Calculated properties

2×1-reconstructed Ge(001), otherwise Cl-terminated, reaction CH3* + H* → CH4(g) (recombinative desorption) at the two atoms of one dimer (Ge-CH3 and Ge-H), slab model with a 2.56 nm² lateral cell | r2SCAN+rVV10 | ZPE correction to the activation barrier, measured from the start of the path: -0.11 eV | ΔZPE of reaction (to separated products): 0.01 eV
OH-terminated α-cristobalite SiO₂(101) with 4.9 OH nm⁻² as single silanols, reaction O-SiH2Me* + NH3 → O-SiHMe(NH2)* + H2 (co-reactant's ligand exchange; following O-H* + SiH3Me → O-SiH2Me* + H2; the grafted Si is bonded to one O of the surface), simulation box cross-sectional area: 1.63 nm2 | r2SCAN+rVV10 | vibrational zero-point contribution to the energy barrier from the adsorbed state: -0.06 eV | ZPE correction to the TS energy (relative to separated reactants): 0.03 eV | ΔE_ZPE for reactant adsorption before reaction: 0.09 eV | change in zero-point energy from isolated reactants to isolated products: -0.14 eV
2×1-reconstructed Si(001), otherwise H-terminated, reaction GeH3Cl(g) → GeH3* + Cl* (dissociative adsorption) at neighbouring atoms of two dimers in one row (bare Si and bare Si), slab model with a 2.36 nm² lateral cell | r2SCAN+rVV10 | ZPE shift of the forward reaction barrier, from the adsorbed state: -0.02 eV | ZPE correction to the transition state energy, referenced to the separated reactants: 0.00 eV | ΔE_ZPE of adsorption, prior to reaction: 0.02 eV | ZPE(product) − ZPE(separated reactants): 0.03 eV
a-Si₃N₄ (4.3 F nm⁻², 4.3 NH nm⁻²), etch step (*N)2(*NH)SiF + H2O(g) → (*N)2SiF(OH)···*NH2 (H2O adding across the Si-N back bond (to *NH)), reacting Si (pre-reaction bonds Si–F 1.59, Si–N 1.69/1.80/1.84 Å), 1.16 nm² slab cell | r2SCAN+rVV10 (remark: one patch of a glass that a learned potential made; one site of one small amorphous model; the surface is metastable, as it has a lower form) | zero-point energy term ΔZPE in the reaction barrier from the adsorbed state: -0.07 eV | zero-point energy correction to the TS energy with respect to the isolated reactants: 0.03 eV | ΔZPE_ads (before reaction): 0.1 eV